Formula	Symmetry	Case	Functional	Remark	E_surf [J/m2]
AgIr2Mg6(11-20) surface	P-3m1	film 4.5 angstroms in thickness	MACE-MPA-0 (machine-learned potential)	-	0.8
AlInZr2(110) surface	P4/mmm	film 6.5 angstroms in thickness	r2SCAN+rVV10	-	1.7
Al3CuGe2Mg3(10-10) surface	P-62m	film 17.4 angstroms in thickness	r2SCAN-L	doubtful: it includes the strain energy of another functional's geometry	0.7
La2O5Sr2(001) surface	Cmce	film 13.6 angstroms in thickness	r2SCAN meta-GGA	-	1.4